formula  symmetry  case  theory  remark  result
Ba2Pt2Pd2P3  #119  on the lattice of Ca2Pt2Pd2P3  r2SCAN meta-GGA  -  electronic DOS in a window of about ±0.2 eV centered on the Fermi energy 0.440 states/eV per atom
VFeCoGa  #93  -  DFT (PBEsol)  doubtful  energy relative to the F-43m ordering -16.65 meV/atom
Zn2Pb3SnS6  #156  -  TM  doubtful: it includes the strain energy of another functional's geometry  enthalpy of formation -0.51 eV atom⁻¹
Au2CdSiS2Se2  #5  -  r2SCAN meta-GGA  -  Debye temperature (elastic) 157.3 K